DFT results

Within PBEsol, quasi-harmonic to first order, Ag$_2$PdY$_2$ in I4/mmm, #139 is found to have a mean linear thermal expansivity at 300 K calculated with the PBEsol functional of 14.4 ×10⁻⁶ K⁻¹, a PBEsol mean coefficient of linear thermal expansion (CLTE) between 300 and 1000 K of 14.8 ×10⁻⁶ K⁻¹, a GGA-PBEsol mean Grüneisen coefficient at 300 K of 2.00 and a (∂P/∂T)_V at 300 K from PBEsol of 3.97 MPa/K. LiGaSi2O6 in C2/c was studied in hybrid DFT (HSE06), where its theoretical minimum direct band gap equals 6.64 eV, its mass per unit volume equals 3.72 g/cm^3 and its energy relative to competing phases equals 39 meV atom⁻¹. ThLuO$_3$Br in P4/nmm, #129 was studied in optB86b-vdW, where its atomic volume equals 17.1 A^3/atom. Within r²SCAN+rVV10, double perovskite YBa$_2$SbO$_6$ is found to have a mass per unit volume of 6.50 g/cm^3 and an atomisation energy per atom of 5.90 eV per atom. Within r²SCAN+rVV10, In$_4$Mg$_5$Li$_6$Cl$_{20}$ in P2$_1$/c, #14 is found to have an atomic volume of 21.3 A^3/atom. Within r²SCAN+rVV10, Fe3Pt2Cu in Cmmm is found to have an atomic volume of 13.1 A^3/atom. Be$_3$Ir in I4/mmm, #139 was studied in DFT (r2SCAN), where its net spin moment equals 0.00 Bohr magnetons per atom. As$_2$SO$_6$ in P2$_1$2$_1$2, #18 was studied in r²SCAN+D4, where its E$_{form}$ equals -1.32 eV per atom. Measurements on As2SO6 (phase not stated) find a formation enthalpy of -1194.3 kJ/mol (298.15 K).